Calculated properties

Compound	Symmetry	System	Theory	Result
MgCu2O3	Pmmn	-	PBEsol	electronic DOS in a window of about ±0.4 eV centered on the Fermi energy 0.354 states/eV per atom
ZrWMo4N6	P3m1	at 8 GPa	rev-vdW-DF2	electronic DOS in a window of about ±0.4 eV centered on the Fermi energy 0.403 states/eV per atom
HfWTi2O8	Pmm2	+1.5% biaxial strain in the (001) plane, other dimensions held	PBEsol	electronic DOS in a window of about ±0.4 eV centered on the Fermi energy 0.158 states/eV per atom; elastic strain energy 7.588 meV atom⁻¹; average of the two in-plane principal stresses (tension taken as positive) 4.522 GPa
lacunar spinel Mo4AlS8	F-43m	at 4.5 GPa	LDA	electronic DOS in a window of about ±0.4 eV centered on the Fermi energy 0.516 states/eV per atom